| formula | case | method | C_Q(⁶⁹Ga) [MHz] | EFG asymmetry parameter η | net spin within the atom's Voronoi cell [electrons] | PAW-sphere s spin population of the atom [electrons] | p-projected spin magnetization within the atom's PAW sphere [electrons] | N_d↑ − N_d↓ in the atom's PAW sphere [electrons] |
|---|---|---|---|---|---|---|---|---|
| wurtzite GaN | F_i–Li_Ga complex, charge -2, spin 1/2, about Cs symmetry, nucleus: Ga with 4 N at 1.88 to 1.97 Å, 1.88 Å from the atom with the most spin | HSE06 hybrid DFT | 20.0 | 0.35 | -0.003 | -0.006 | -0.010 | 0.011 |